Calculated properties

Q: What does PBEsol ΔSCF on r2SCAN+rVV10 geometries give for a surface Ga atom (bonded to 5 O; 1.7 Å below the adsorbate-free surface's top heavy atom) beside reacted AlCl3 (split into AlCl2 (on Ga and O) and Cl (on Ga)) on clean β-Ga2O3(010) slab (surface coverage 0.73 nm⁻²) (remark: its lab check passed, but had no case like this; the surface is metastable, as it has a lower form; its calibration, in a metal, may not carry over; other products may be lower)?
A: The Ga 2p3/2 core-level binding energy (CLBE, from the surface's pre-adsorption vacuum level, aligned to one measured peak) is 1123.42 eV.

Task: estimate the HSE06 ΔSCF on r2SCAN+rVV10 geometries result for a surface Ga atom (bonded to 4 N, and to Al of the adsorbate; 1.1 Å below the adsorbate-free surface's top heavy atom) beside reacted AlCl3 (split into AlCl2 (on Ga and N) and Cl (on Ga)) on clean GaN(10-10) (surface coverage 1.01 nm⁻²) (remark: its lab check passed, but had no case like this; its calibration, in a metal, may not carry over; other products may be lower).
Answer: Ga 2p3/2 core-level binding energy (CLBE, from the surface's pre-adsorption vacuum level, aligned to one measured peak) 1121.75 eV

Task: estimate the r2SCAN ΔSCF on r2SCAN+rVV10 geometries result for a surface Ga atom (bonded to 3 As, and to P of the adsorbate; 0.5 Å below the adsorbate-free surface's top heavy atom) beside intact adsorbed PH3 on clean GaAs(110) (surface coverage 0.74 nm⁻²) (remark: its lab check passed, but had no case like this; its calibration, in a metal, may not carry over).
Answer: Ga 2p3/2 core-level binding energy (CLBE, from the surface's pre-adsorption vacuum level, aligned to one measured peak) 1121.93 eV